Calculated properties

* ScZr2TiBi2 in I4mm: r2SCAN meta-GGA Vzz at the Sc nucleus -3.51 ×10²¹ V/m², electric field gradient asymmetry η at the scandium nucleus 0.06, Sc NQCC (absolute value) 18.7 MHz, highest-frequency Sc NQR line 4.00 MHz, Vzz at the Zr nucleus -6.73 ×10²¹ V/m², electric field gradient asymmetry η at the zirconium nucleus 0.31
* praseodymium monosilicide (PrSi) in Pnma, No. 62: r2SCAN meta-GGA Vzz at the Si nucleus -2.93 ×10²¹ V/m², electric field gradient asymmetry η at the silicon nucleus 0.67
* ZrTiInAl in P4mm, No. 99: r2SCAN meta-GGA Vzz at the Al nucleus -2.63 ×10²¹ V/m², electric field gradient asymmetry η at the aluminum nucleus 0.00, Al NQCC (absolute value) 9.33 MHz, highest-frequency Al NQR line 2.80 MHz
* CsZnNpTe₃ in Cmcm, No. 63: r²SCAN+rVV10 Vzz at the Cs nucleus 2.54 ×10²¹ V/m², electric field gradient asymmetry η at the cesium nucleus 0.59, Cs NQCC (absolute value) 0.211 MHz, highest-frequency Cs NQR line 0.044 MHz, Vzz at the Zn nucleus -3.19 ×10²¹ V/m², electric field gradient asymmetry η at the zinc nucleus 0.44